{"formula": "4H-SiC", "sg": "#186", "case": "pair made of a C vacancy and a Ge-on-Si substitution (V_C–Ge_Si), 4H polytype, charge -1, spin 1/2, on the hexagonal site of C and the hexagonal site of Si, about C1 symmetry, nucleus: Si with 4 C at 1.88 to 1.90 Å, 3.09 Å from the atom with the most spin", "xc": "PBEsol on HSE06 geometries", "remark": "the isotropic part lacks core polarization", "isotropic ²⁹Si hyperfine coupling a [MHz]": -31.6, "axial ²⁹Si hyperfine coupling b (A∥ = a + 2b) [MHz]": -2.97}
{"formula": "OH adsorbed on fluorinated bixbyite In2O3(111) with 3.4 bridging F per nm²", "case": "molecular adsorbate, areal density 0.56 nm⁻²", "xc": "r²SCAN+rVV10", "deformation energy of the surface [eV]": 0.42, "deformation energy of the adsorbate [eV]": 0.00, "interaction energy of the deformed adsorbate and surface [eV]": -1.72, "nonlocal dispersion term of the adsorption energy [eV]": -0.13, "zero-point energy change on adsorption [eV]": 0.12, "highest harmonic wavenumber of the adsorbate [cm-1]": 3701}
{"formula": "three-coordinated Si bonded to one Ge, one O and one Si near the interface of HfO2/SiO2 on Si0.75Ge0.25(001) biaxially strained to Si", "case": "0.6 Å into the Si0.75Ge0.25 from interface 1, the upper (001) face of Si0.75Ge0.25 against SiO2, total charge +1, reaction: Si-H + H on an anion → bare Si + H2", "xc": "r²SCAN + harmonic transition-state theory", "remark": "one path at one site in one model; only H's modes are counted, with one too many at the saddle; no tunnelling; the same calculation in HSE06 missed its lab check", "kinetic isotope effect on the reverse rate, hydrogen over deuterium (at 125 °C)": 1.1, "kinetic isotope effect on the reverse rate, hydrogen over deuterium (at 400 °C)": 1.2}
{"formula": "clean W(110)", "case": "ordered monolayer of the thiol C6H6S (R-SH → RS* + ½ H2, R = phenyl), 1-molecule cell, 3.54 molecules/nm²", "xc": "r²SCAN+rVV10 on rev-vdW-DF2 geometries", "remark": "this kind of calculation missed its lab check; such changes were mostly too negative", "change in work function on coating [eV]": -1.52}
{"formula": "thermal ALD of Ru on Ru(0001) using Ru(dmbd)(CO)3 and HCOOH", "case": "doses: 10 Pa for 2 s then 100 Pa for 10 s, with 5 s purges, dmbd: 2,3-dimethylbutadiene", "xc": "a mean-field microkinetic model on optB88-vdW//rev-vdW-DF2 (worse than guessing on published processes)", "remark": "this model missed its lab check; the model has no sink for the precursor's carbon, so any that stays limits growth; no growth of Ru, with solid C favoured; that may be false, as this functional puts deposition too far uphill", "net Ru growth per cycle (100 °C) [atoms/nm²]": 0.00, "net Ru growth per cycle (200 °C) [atoms/nm²]": 0.00}
{"formula": "TiO2 (anatase, (101) surface, no adsorbates)", "case": "ordered monolayer of the phosphonic acid C11H25O4P (R-PO(OH)2 → RPO3H* + H*, R = 11-hydroxyundecyl, H* on a surface anion), 2-molecule cell, 3.45 molecules/nm²", "xc": "rev-vdW-DF2", "remark": "not checked against measurements", "reaction energy per molecule (from the uncoated surface and the gas, negative if favourable) [eV]": -3.06, "reaction energy per area (from the uncoated surface and the gas, negative if favourable) [eV/nm²]": -10.5}
{"formula": "C", "sg": "#227", "case": "glide on (111) with slip vector 1/6[11-2], twinning-type slip in the glide set, adjacent to an intrinsic stacking fault", "xc": "HSE06 on r²SCAN geometries", "remark": "not checked against measurements", "unstable stacking fault energy (relaxed only along the normal, relative to the perfect crystal) [mJ/m²]": 6432, "fault energy after the whole slip (relaxed only along the normal, relative to the perfect crystal) [mJ/m²]": 274}
{"formula": "gaseous GeBrI3", "case": "name: bromotriiodogermane", "xc": "B2GP-PLYP-D3(BJ)//ωB97X-D3(BJ)", "remark": "not checked against measurements; probably a little low, as the bonds to iodine come out too short", "vertical electron affinity [eV]": 1.63, "anion vertical detachment energy [eV]": 2.96}
{"formula": "Al-terminated RuAl(100) slab with adsorbed cyclo[C(CH2CH3)CH2CH2CH2CH]", "xc": "RPBE//rev-vdW-DF2", "remark": "the same calculation in rev-vdW-DF2 missed its lab check", "adsorption energy (negative if bound) [eV]": 0.17, "formation energy (against CH4(g) and H2(g)) [eV]": 6.96}
{"formula": "isolated gold atom on a free-standing hexagonal BN monolayer with a single boron vacancy", "case": "as adsorbed", "xc": "r²SCAN+rVV10", "remark": "this method missed its lab check", "distance from the sheet's mid-plane [Å]": 1.42}
{"formula": "reaction Mo(C6H6)* + O* → Mo* + cyclo[CH(O)CHCHCHCHCH]* on Mo(321)", "xc": "harmonic transition-state theory on r²SCAN+rVV10//rev-vdW-DF2", "remark": "the same calculation in rev-vdW-DF2 missed its lab check on barriers; the barrier may be far too high, as the path may not begin at the reactant's lowest pose; only an estimate, as no saddle converged", "log10 of the forward rate constant in s⁻¹ (200 °C, per site at unit coverages)": -16.9, "log10 of the forward rate constant in s⁻¹ (300 °C, per site at unit coverages)": -11.5, "log10 of the forward rate constant in s⁻¹ (400 °C, per site at unit coverages)": -7.8, "log10 of the backward rate constant in s⁻¹ (300 °C, per site at unit coverages)": 5.2}
{"formula": "(101)-oriented alpha-cristobalite SiO2 with 4.9 surface NH2 sites per nm²", "case": "band of the N-H stretch of NH2 bonded to Hf and Si (the lower in wavenumber of 2 such; one mode per cell) at the reacting site after the step N-H* + HfCl4 → N-HfCl3* + HCl, in-plane cell area of 1.6 nm²", "xc": "r²SCAN+rVV10", "remark": "such values missed their lab check in r2SCAN+rVV10; one of several forms of this termination; the product may have lower forms", "harmonic wavenumber [cm-1]": 3381, "anharmonic wavenumber (Morse estimate) [cm-1]": 3215, "harmonic wavenumber with D in place of H [cm-1]": 2456}
{"formula": "amorphous indium zinc oxide with an atomic In:Zn ratio of 5:1", "case": "O atom (neighbours In at 2.15 Å (which has 6 O), In at 2.18 Å (5 O), In at 2.20 Å (4 O), In at 2.56 Å (6 O); 3.33 Å from the defect) at an O vacancy (charge +1; the missing O was bonded to 3 In; nearest metals In at 2.1 Å, In at 2.5 Å, In at 2.6 Å, In at 3.1 Å and In at 3.3 Å)", "xc": "DFT-r2SCAN", "remark": "a learned potential made the glass; it may ionize in a larger cell; this form is never the stable one in HSE06", "net s spin on the atom (in its PAW sphere) [electrons]": 0.008, "net p spin on the atom (in its PAW sphere) [electrons]": 0.049}
{"formula": "non-crystalline InGaZnO4", "case": "In atom (neighbours O at 2.07, 2.23, 2.23, 2.23 and 2.25 Å; H at 1.87 Å; nearest metal Ga at 3.02 Å; 1.87 Å from the defect) at interstitial H (charge -1; as H on metal; nearest metals Ga at 1.9 Å, In at 1.9 Å, Ga at 3.2 Å, Ga at 3.2 Å and Ga at 3.4 Å)", "xc": "HSE06 ΔSCF on r²SCAN geometries", "remark": "not checked against measurements; a learned potential made the glass; usually not the lowest form at this charge; includes a lasting rearrangement of the glass; without the cell's charged background, about 0.2 eV higher per unit of positive charge", "core-level In 3d binding-energy shift (relative to its element's mean in the defect-free film) [eV]": -0.02}
{"formula": "Nb4B3C2", "sg": "#63", "case": "r2SCAN-relaxed structure, c < a < b", "xc": "r²SCAN + spin-orbit coupling", "ballistic conductance per area (across the (001) plane) [×10¹⁵ S/m²]": 0.427, "ballistic conductance per area (across the (100) plane) [×10¹⁵ S/m²]": 0.419, "ballistic conductance per area (across the (010) plane) [×10¹⁵ S/m²]": 0.162, "ballistic conductance per area (across the (110) plane) [×10¹⁵ S/m²]": 0.418, "ballistic conductance per area (across the (101) plane) [×10¹⁵ S/m²]": 0.410, "ballistic conductance per area (across the (011) plane) [×10¹⁵ S/m²]": 0.426}
{"formula": "amorphous indium gallium zinc oxide with an atomic ratio of In:Ga:Zn = 2:1:1", "case": "In atom (with a share of the trapped electrons; neighbours O at 2.10, 2.11, 2.13 and 2.54 Å; nearest metal In at 2.98 Å; 1.7 Å from the defect) at an O vacancy (charge 0; the missing O was bonded to 4 In; nearest metals In at 1.7 Å, In at 1.9 Å, In at 2.4 Å, In at 2.7 Å and In at 3.6 Å)", "xc": "DFT-r2SCAN", "remark": "not checked against measurements; a learned potential made the glass; with the core hole its sign may differ", "initial-state In 1s binding-energy shift (relative to its element's mean in the defect-free film) [eV]": 0.22, "initial-state In 1s binding-energy shift (relative to the same atom without the defect) [eV]": 0.36}
{"formula": "amorphous In-Ga-Zn oxide (In:Ga:Zn = 1:3:6)", "case": "Zn atom (bonded to 4 O; 3.75 Å from the defect) at an O vacancy holding two H (charge +2; as one H on metal and a hydroxyl; the missing O was bonded to 1 Ga and 3 Zn; nearest metals Ga at 1.7 Å, Zn at 2.0 Å, Zn at 2.1 Å, Zn at 2.4 Å and Ga at 3.3 Å)", "xc": "DFT-r2SCAN", "remark": "not checked against measurements; a learned potential made the glass; includes a lasting rearrangement of the glass; without the cell's charged background, about 0.2 eV higher per unit of positive charge; with the core hole its sign may differ", "initial-state Zn 1s binding-energy shift (relative to its element's mean in the defect-free film) [eV]": -0.07, "initial-state Zn 1s binding-energy shift (relative to the same atom without the defect) [eV]": 0.47}
{"formula": "amorphous indium gallium zinc oxide with an atomic ratio of In:Ga:Zn = 5:1:6", "case": "O atom (neighbours Ga at 1.86 Å (which has 4 O), Zn at 1.99 Å (4 O), Zn at 2.05 Å (4 O), Zn at 2.14 Å (4 O)), defect-free quenched configuration #3, spectral broadening 1 eV, measured ZnO peak used as the energy calibration standard", "xc": "r²SCAN with half a core hole", "remark": "not checked against measurements; a learned potential made the glass", "peak cross-section of the O K-edge absorption (the only peak) [Mb]": 1.78}
{"formula": "h-BN monolayer, free-standing, with a 21.8° tilt grain boundary of 5- and 7-membered rings with like-atom B-B bonds, and one Pd atom", "xc": "HSE06+rVV10 on r²SCAN+rVV10 geometries", "remark": "the same calculation in r2SCAN+rVV10 missed its lab check", "binding energy (at its deepest site, against the free atom, positive if bound) [eV]": 1.45, "energy relative to the free atom (at the transition state for passing through) [eV]": 2.55, "energy relative to an adatom on the pristine sheet (at its deepest site) [eV]": -0.46, "energy relative to an adatom on the pristine sheet (at the transition state for passing through) [eV]": 3.54}
{"formula": "clean Si(100)-p(2×2) with buckled dimers", "case": "one impact of a neutral 50 eV Ar atom, incident at 75° from the normal, on a line that passes 0.90 Å from Si at the top and 1.96 Å from Si 0.7 Å below the top, slab at 0 K, at the moment of the greatest force on the projectile", "xc": "DFT-r2SCAN", "remark": "not checked against measurements; one trajectory, not a mean", "potential energy (relative to the slab at rest and the projectile far away) [eV]": 9.50}
{"formula": "dissociation of adsorbed CH3CCCCH2 into adsorbed CH2CCCCH2 and H on the Co/Si-terminated CoSi2(110) surface", "xc": "rev-vdW-DF2", "remark": "this method missed its lab check", "activation barrier from the adsorbed reactant [eV]": 0.73}
{"formula": "gas-phase reaction HfCpCl3 + Si(NH2)3 → HfCpCl2 + SiCl(NH2)3", "case": "second reactant: a molecular model of a K centre, which is a threefold Si with an unpaired electron; surface modeled: silicon nitride", "xc": "ωB97M-V//ωB97X-D3(BJ)", "remark": "not checked against measurements; strong spin-orbit coupling is left out", "reaction enthalpy at 298 K [kJ/mol]": -22.4, "Gibbs energy of reaction at 100 °C and 1 bar [kJ/mol]": -19.5, "Gibbs energy of reaction at 200 °C and 1 bar [kJ/mol]": -18.7, "Gibbs energy of reaction at 300 °C and 1 bar [kJ/mol]": -17.8, "Gibbs energy of reaction at 400 °C and 1 bar [kJ/mol]": -16.8}
{"formula": "the gas-phase dissociative ionization e⁻ + Ga(acac)3 → Ga(acac)2⁺ + acac + 2 e⁻", "case": "acac: acetylacetonato", "xc": "r²SCAN-D4//ωB97X-D3(BJ)", "remark": "not checked against measurements", "thermochemical threshold energy at 0 K [eV]": 8.75}
{"formula": "gaseous SnH2", "case": "name: tin dihydride", "xc": "binary-encounter-Bethe (BEB) theory on Hartree-Fock orbitals with an ωB97M-V threshold", "remark": "not checked against measurements", "electron-impact ionization rate coefficient (Maxwellian electrons, kT = 2 eV) [m³/s]": 4.8e-16, "electron-impact ionization rate coefficient (Maxwellian electrons, kT = 3 eV) [m³/s]": 3e-15, "electron-impact ionization rate coefficient (Maxwellian electrons, kT = 5 eV) [m³/s]": 1.5e-14, "electron-impact ionization rate coefficient (Maxwellian electrons, kT = 10 eV) [m³/s]": 5.8e-14}